First-principles data

HSE06+D3(BJ) gives SiGeS4 in I41/a (remark: doubtful: it includes the strain energy of another functional's geometry) an energy of mixing from GeS2 and SiS2 in the P42/nmc structure of -4.217 meV/atom.